{"compound": "wurtzite aluminum nitride", "system": "zinc–vacancy defect pair (Zn_Al–V_N), total magnetic moment 0 μB for q = +2 and 1 μB for q = +1", "method": "HSE06", "remark": "such values missed their lab check", "emission width at 0 K (electron capture at charge +2) [eV]": 0.54}
{"compound": "Ta on Hf's site near the interface of monoclinic HfO2(001) on amorphous SiO2", "system": "interface 2, 1.0 Å deep in monoclinic HfO2, 7 bonds to O", "method": "r2SCAN", "remark": "one site in one model; the same calculation in HSE06 missed its lab check", "effective correlation energy U (charge 0) [eV]": 0.67}
{"compound": "bare, unpassivated (100) MgO", "system": "C atom (bonded to 2 C and F) of intact adsorbed hexafluorobutadiene, at a coverage of 0.71/nm²", "method": "r2SCAN ΔSCF on r2SCAN+rVV10 geometries", "remark": "not checked against measurements; at best metastable, as a reacted form is lower", "core-level C 1s binding-energy shift (relative to C bonded to 2 C and F in gaseous C4F6) [eV]": -2.62, "initial-state part of the C 1s shift (relative to C bonded to 2 C and F in gaseous C4F6) [eV]": -1.68, "final-state (screening) part of the C 1s shift (relative to C bonded to 2 C and F in gaseous C4F6) [eV]": -0.94}
{"compound": "HCO* on PF3-precovered Ru(0001), 2.9 PF3 nm⁻²", "system": "1.02 nm² surface supercell", "method": "rev-vdW-DF2", "shortest bond from adsorbate C to surface Ru [Å]": 2.01, "shortest bond from adsorbate O to surface Ru [Å]": 2.14, "C-H bond length within the adsorbate [Å]": 1.11, "C-O bond length within the adsorbate [Å]": 1.33}
{"compound": "dissociation of adsorbed HCOOH into adsorbed CHOH and O on Ir(111) at an EtCp precoverage of 1.9 nm⁻²", "system": "1.61 nm² surface supercell", "method": "rev-vdW-DF2", "O-C distance in the transition state (breaking bond) [Å]": 2.08, "magnitude of the transition state's imaginary frequency (rigid slab) [cm-1]": 315, "net Bader charge on the adsorbate in the transition state [e]": -0.70, "zero-point correction to the forward barrier [eV]": -0.03}
{"compound": "β-Si3N4(0001) slab capped with 6.0 OH/nm² and 6.0 NH/nm²", "system": "etch step (*N)2(*NH)Si(OH) + HF(g) + NH3(g) → (*N)(*NH)SiF(OH) + *NH + NH3(g) (HF breaking the Si-N back bond (to *N), with NH3 as the proton's relay), 1.50 nm² supercell", "method": "RPBE//r2SCAN+rVV10", "remark": "r2SCAN+rVV10 missed its lab check on barriers; a higher saddle may lie on the way; a proton is already shared or passed in the adsorbed state; the saddle covers only a later part of the step; the surface is metastable, as it has a lower form", "activation barrier (from the adsorbed state) [eV]": 1.68, "overall barrier (largest rise from any state to a later one, desorption included) [eV]": 1.68}
{"compound": "low quartz (silica)", "system": "oxygen divacancy (V_O–V_O), M_tot = 0 μ_B at q = 0, M_tot = 1 μ_B at q = -1, metastable state at q = 0", "method": "r2SCAN", "remark": "from an extrapolated curve; such values missed their lab check", "relaxation energy (charge -1, from the geometry of charge 0) [eV]": 1.34, "Huang Rhys factor (charge -1, from the geometry of charge 0)": 41}
{"compound": "gaseous InC9F6H16NO2, the monomer of In2(C7H10F6NO2)2(Me)4 (C7H10F6NO2 has SMILES COCCNCC([O-])(C(F)(F)F)C(F)(F)F)", "system": "derived from the crystal (space group P21/c, 2 formula units per primitive cell)", "method": "rev-vdW-DF2", "lowest harmonic wavenumber [cm-1]": 19}